{"compound": "gas-phase abstraction Ti(CH3CH(CH3)O)4 + CH3 → Ti(CH3CH(CH2)O)(CH3CH(CH3)O)3 + CH4", "method": "transition-state theory with Eckart tunneling on PW6B95-D3(BJ)//ωB97X-D3(BJ)", "remark": "not checked against measurements", "base-10 logarithm of the limiting high-pressure rate constant k_∞ in cm³ molecule⁻¹ s⁻¹ at 100 °C": -18.9, "base-10 logarithm of the limiting high-pressure rate constant k_∞ in cm³ molecule⁻¹ s⁻¹ at 200 °C": -17.9, "base-10 logarithm of the limiting high-pressure rate constant k_∞ in cm³ molecule⁻¹ s⁻¹ at 300 °C": -17.2, "base-10 logarithm of the limiting high-pressure rate constant k_∞ in cm³ molecule⁻¹ s⁻¹ at 400 °C": -16.6}
{"compound": "Zr₂Al₂O₇ in non-crystalline form", "system": "reaction Zr-O + HCl → Zr-Cl + H-O of one molecule with one Zr-O bond, at one 2.17 Å bond picked as typical, with the attacked Zr bonded to 8 O, and the leaving O to 1 Al and 2 Zr at angles of 97° and 112° to the bond, before the molecule comes", "method": "r2SCAN+rVV10", "remark": "a learned potential made the glass", "net atomic charge on the attacked Zr (Bader) [e]": 2.66, "Bader charge on the leaving O atom [e]": -1.43}
{"compound": "clean GaN(10-10) surface", "system": "etch step NF3(g) → 3 F (each on 1 Ga) + N (on 1 N), which frees N2, with the surface's Ga-N formed, and Ga-N and Ga-N parted (NF3 breaking its N-F bond), simulation box with 0.99 nm² in-plane area", "method": "HSE06-D3(BJ)//r2SCAN+rVV10", "remark": "not checked against measurements", "energy of adsorption before reaction (negative = favourable) [eV]": -0.32, "product energy minus the sum of the isolated reactant energies [eV]": -8.06}
{"compound": "β-Ga2O3 (C2/m) with Mn on 4.17% of the Ga sites (1.6×10²¹ cm⁻³)", "system": "periodic array of neutral dopants, site beside 6 O, at the undoped r2SCAN lattice, site symmetry m, no spin-orbit coupling", "method": "TASK on r2SCAN geometries", "remark": "not checked against measurements; another form is close in energy, and other methods may prefer it; other states lie between the host-like edges", "calculated energy gap between the highest occupied and lowest unoccupied bands of the doped cell on the k-point mesh [eV]": 0.585}
{"compound": "B penetration into γ-TiAl through its Al-terminated (110) surface", "system": "indices of the four-atom cell, 1.5 B atoms/nm², from its most stable site on the surface to that up to 2.15 Å deep", "method": "RPBE + harmonic transition-state theory on rescaled rev-vdW-DF2 geometries and vibrations", "remark": "not checked against measurements", "log10 of the rate coefficient in 1/s at 200 °C": 1.5, "log10 of the rate coefficient in 1/s at 300 °C": 3.5, "log10 of the rate coefficient in 1/s at 400 °C": 4.9}
{"compound": "AlN(10-10) terminated by Al–NH₂ and N–H groups (one per surface Al and N, respectively)", "system": "reaction NH2* + H2O2 → OOH* + NH3 (surface group's replacement), simulation box cross-sectional area: 0.93 nm2", "method": "rev-vdW-DF2//r2SCAN+rVV10", "remark": "not checked against measurements", "pre-reaction adsorption energy (negative = energetically favorable) [eV]": -0.75, "reaction energy ΔE at the best site sampled, with reactants and products at infinite separation [eV]": -0.96}
{"compound": "hafnon (hafnium(IV) silicate)", "system": "La_Hf center, charge 0, spin 1/2, about C1 symmetry, nucleus: Hf with 8 O at 2.03 to 2.30 Å, 2.09 Å from the atom with the most spin", "method": "hybrid DFT (HSE06)", "remark": "the defect's images may have set the spin's place", "site spin magnetisation (Voronoi-cell integration) [electrons]": -0.013, "site-projected net spin of p character (PAW sphere) [electrons]": -0.001, "integrated d spin density inside the atomic PAW sphere [electrons]": -0.012}
{"compound": "B1 magnesium monoxide", "system": "v_O-Na_Mg associate, charge 0, spin 1/2, about C4v symmetry, nucleus: O with 6 Mg at 2.09 to 2.11 Å, 4.66 Å from the atom with the most spin, mean of 4 alike", "method": "hybrid DFT (HSE06)", "¹⁷O HFC principal value A_ii (lowest in magnitude) [MHz]": -1.11, "oxygen-17 hyperfine interaction tensor eigenvalue with the middle absolute value [MHz]": -1.13, "¹⁷O A-tensor eigenvalue of largest magnitude [MHz]": -1.55, "core-polarisation term of the isotropic ¹⁷O HFCC [MHz]": 0.05}
{"compound": "Si-Si bond rupture of SiF-Si under attack by HF₂⁻ (with NH₄⁺) in aqueous solution, at a corner of a ten-atom cage of silicon with H caps, as on a (111) face (cluster model)", "system": "3 extra explicit H2O, [preassociated etchant] = 1 M, associative mechanism", "method": "ωB97M-V/C-PCM//B3LYP-D4", "remark": "this method missed its lab check; the change with temperature is unreliable", "lg(k/s⁻¹) per bond from Eyring theory at 80 °C and c(preassociated etchant) = 1 mol/L": -2.6}
{"compound": "beta-Si3N4", "space_group": "P63/m", "system": "C on Si's site next to Ge on Si's site, net spin 0 μB at charge 0 and 1 μB at charge -1, in a metastable form at charge 0", "method": "r2SCAN + one-dimensional multiphonon theory with HSE06 coupling", "remark": "from an extrapolated curve; such values missed their lab check badly, and real capture can be far faster", "electron capture cross section by direct multiphonon emission at room temperature for the defect in charge state 0 [cm²]": 3.1e-15}
{"compound": "Mn-decorated (21-31) twin boundary in hcp Ru", "system": "solute swapped for a Ru atom 1.7 Å from the plane of the boundary, one per 0.93 nm² of boundary area", "method": "DFT (r2SCAN)", "remark": "this method missed its lab check", "dopant or impurity segregation energy, bulk Ru substitutional site as zero (negative if trapped) [eV]": -0.23}
{"compound": "α-In₂Se₃-type AlInSe₃ monolayer ordered Se-Al-Se-In-Se upward", "system": "polar starting point (bottom metal in tetrahedra, top metal in octahedra), relaxed", "method": "r2SCAN+rVV10", "remark": "not checked against measurements; another form is lower than the polar one", "separation of the two outermost atomic planes [angstrom]": 6.44, "vertical position of the middle anion relative to the mean of the two metal heights (positive up) [angstrom]": 0.275, "vertical 2D polarization (up is positive) [pC/m]": -13.85, "electrostatic potential difference (top vacuum minus bottom vacuum) [V]": -1.564}
{"compound": "near-interfacial V_Si center in a HfO₂-on-Si(001) stack", "system": "0.3 Å into the Si from interface 2, the lower (001) face of Si against HfO2, at a site bonded to 2 O + 2 Si, Fermi level at the VBM of Si, against Si", "method": "DFT (r2SCAN)", "remark": "one site in one model; includes a wider rearrangement of the stack; not checked against measurements", "formation energy of the +2 charge state [eV]": 1.49, "formation energy of the 0 charge state [eV]": 1.29, "formation energy of the -1 charge state [eV]": 2.28}
{"compound": "lone rhodium adatom on otherwise adsorbate-free β-Mo₂N(001)", "method": "transition-state theory on rev-vdW-DF2", "remark": "the same calculation in r2SCAN+rVV10 missed its lab check on barriers", "rate constant k_hop(25 °C) per path, second easiest direction [s⁻¹]": 1e-07, "rate constant k_hop(100 °C) per path, second easiest direction [s⁻¹]": 0.00069, "rate constant k_hop(250 °C) per path, second easiest direction [s⁻¹]": 16, "rate constant k_hop(400 °C) per path, second easiest direction [s⁻¹]": 4100}
{"compound": "amorphous La2Si2O7", "system": "reaction La-O + NH3 → La-NH2 + H-O of one molecule with one La-O bond, at one 2.16 Å bond picked for a low transition state and for a low product, with the attacked La bonded to 6 O, and the leaving O to 3 La at angles of 127° and 138° to the bond", "method": "rev-vdW-DF2 on r2SCAN+rVV10 geometries", "remark": "barely checked against measurements; a learned potential made the glass; probably about 0.2 eV too low, to judge by coupled cluster on molecules; the search is unsure in glasses with a metal; the attacked bond doesn't fully break", "transition-state energy relative to the gas-phase molecule and pristine glass [eV]": 0.04, "reaction barrier measured from the molecule's most stable state beside the bond [eV]": 1.04}
{"compound": "h-BN-like ZnS with 16.7% Ca substitution on the cation sublattice, layers constrained to be planar", "system": "unstressed, disorder represented by a single Zn₄₀Ca₈S₄₈ quasirandom cell", "method": "r2SCAN+rVV10", "cell volume normalized per cation site [Å³]": 41.21, "c-to-a ratio": 1.413}
{"compound": "alpha-quartz silicon(IV) oxide", "system": "Naᵢ-N_O associate, charge -1, spin 1/2, about C1 symmetry, nucleus: O with 2 Si at 1.63 Å, 4.08 Å from the atom with the most spin", "method": "r2SCAN on HSE06 geometries", "remark": "this charge is never the stable one; in a test radical the isotropic part was over 25% off the all-electron value", "¹⁷O hyperfine coupling (A_xx + A_yy + A_zz)/3 [MHz]": -13.8, "¹⁷O dipolar hyperfine coupling T (A∥ = a_iso + 2T) [MHz]": -0.85}
{"compound": "fluorinated wurtzite ZnO(10-10) with 11.9 F per nm²", "system": "surface Zn atom (bonded to 3 O, and to F of the adsorbate; 2.6 Å below the adsorbate-free surface's top heavy atom) beside reacted HF (split into F (on Zn) and H (on O)), coverage 0.75 × 10¹⁴ cm⁻²", "method": "HSE06 ΔSCF on r2SCAN+rVV10 geometries", "remark": "its lab check passed, but had no case like this; the surface is metastable, as it has a lower form; its calibration, in a metal, may not carry over; other products may be lower", "Zn 2p3/2 binding energy (referenced to the vacuum level of the adsorbate-free surface, calibrated to one measured line) [eV]": 1028.21}
{"compound": "monoclinic zirconium oxide", "space_group": "P2₁/c, monoclinic", "system": "Nb_Zr-Ca_Zr associate, net charge -1 e", "method": "DFT (r2SCAN)", "Bader partial charge q on one oxygen atom lying 4.2 Å from the defect center [e]": -1.34}
{"compound": "interfacial Zn in the Cu(111)/TaN(111) coincidence cell (rocksalt TaN terminated by Ta)", "system": "1 solute per 0.72 nm², 13:9 surface unit cell match, twist angle 13.9°, TaN strain -2.3% and -2.3%", "method": "RPBE", "remark": "not checked against measurements; an idealized interface, with no sites tried inside the TaN; the partner has distorted", "impurity segregation energy from substitutional solution in bulk copper, energetically most favourable site (negative if bound) [eV]": -0.08}
{"compound": "amorphous indium zinc oxide with an atomic In:Zn ratio of 2:1", "system": "In atom (bonded to 5 O and 1 H; to 5 O without the defect; 2.07 Å from the defect) at interstitial H (charge -1; as H on metal; nearest metals Zn at 1.7 Å, In at 2.1 Å, In at 3.0 Å, Zn at 3.3 Å and In at 3.9 Å)", "method": "LAK on r2SCAN geometries", "remark": "such values missed their lab check, which had only other elements; a learned potential made the glass; usually not the lowest form at this charge", "¹¹⁵In quadrupolar coupling constant C_Q [MHz]": 111}
{"compound": "Al₃Hf", "space_group": "I4/mmm, tetragonal", "system": "freestanding 0.45 nm (101) film, Al3Ti-type (D022), 5 atomic planes, Al termination on both sides, truncated 0.90 Å above the next Al layer, 300 K, transport direction [1-1-1]", "method": "DFT (r2SCAN)", "remark": "not checked against measurements", "ballistic conductance per width G/W at -0.2 eV relative to the Fermi level [G₀/nm]": 2.53, "ballistic conductance per width G/W at -0.1 eV relative to the Fermi level [G₀/nm]": 2.90, "ballistic conductance per width G/W at +0.1 eV relative to the Fermi level [G₀/nm]": 5.02, "ballistic conductance per width G/W at +0.2 eV relative to the Fermi level [G₀/nm]": 5.25}
{"compound": "Ga single atom on free-standing 1L 1T-PtSe₂ with one V_Pt", "method": "HSE06+rVV10 on r2SCAN+rVV10 geometries", "remark": "the same calculation in r2SCAN+rVV10 missed its lab check", "relative energy of the permeation transition state (reference: isolated atom) [eV]": -2.18, "transition-state energy for passing through the sheet, relative to an adatom on the pristine sheet [eV]": -0.45}
{"compound": "the gas-phase protolysis SiCl3OH + H2O → SiCl2(OH)2 + HCl", "method": "transition-state theory with Eckart tunneling on CCSD(T)//ωB97X-D3(BJ)", "remark": "the same calculation in ωB97M-V missed its lab check on rates; part of the path wasn't followed, so the barrier may be higher", "base-10 logarithm of the limiting high-pressure rate constant k_∞ in cm³ molecule⁻¹ s⁻¹ at 100 °C": -25.1, "base-10 logarithm of the limiting high-pressure rate constant k_∞ in cm³ molecule⁻¹ s⁻¹ at 200 °C": -22.8, "base-10 logarithm of the limiting high-pressure rate constant k_∞ in cm³ molecule⁻¹ s⁻¹ at 300 °C": -21.3, "base-10 logarithm of the limiting high-pressure rate constant k_∞ in cm³ molecule⁻¹ s⁻¹ at 400 °C": -20.2}